Simulation summary

hexagonal ThZn2 (P6/mmm) / PET-MAD-S 1.6 (machine-learned potential) / bulk modulus 67 GPa
orthorhombic Zn3SSe2 (Cmcm) / hybrid DFT (HSE06) / calculated band gap 1.5 eV
ZnGeO2 (P4mm), at 1 GPa / HSE06@PBE / calculated smallest direct gap 2.556 eV
In2Ga3AlSb6 (P3m1) / DFT (r2SCAN) / volume 31 Å³ per atom
orthorhombic SnZrTi2O8 (Pmm2) / DFT (PBEsol) / volume 10 Å³ per atom
cubic MnCoFe4O8 (F-43m) / PBE+U / formation energy -1.7 eV per atom
orthorhombic Mn3AuZn2 (Cmmm) / DFT (r2SCAN) / volume 15 Å³ per atom
monoclinic GeSi2C2Sn (Cm), under biaxial strain of +0.75% in the (100) plane / DFT (LDA) / volume 15 Å³ per atom
KNaTaNbO6 (Pmmm), -2.4% biaxial strain in the (100) plane, other dimensions held / DFT (PBEsol) / mean electron effective mass 0.38 electron masses
orthorhombic Ge3Si3N8 (Imm2), under biaxial strain of +2.25% in the (100) plane / DFT (PBE) / volume 10 Å³ per atom
tetragonal Ti4CoNiCu2 (P4mm), under biaxial strain of +1.2% in the (110) plane / DFT (PBE) / volume 14 Å³ per atom
orthorhombic Ti2NbVO8 (Pmmm) / DFT (PBEsol) / volume 11 Å³ per atom